With DFT (PBEsol), we obtain for BeBi₂Si (I4̄2d) an elastic constant C44 of 40.12 GPa, a largest normal-mode wavenumber at the simulation cell's Brillouin-zone center of 465.8 1/cm, a Voigt-Reuss-Hill Poisson ratio ν_VRH of 0.243, an isotropic aggregate VP of 3.651 km s⁻¹, a polycrystalline transverse sound velocity of 2.128 km s⁻¹ and a Debye characteristic temperature from elastic data of 234.9 K.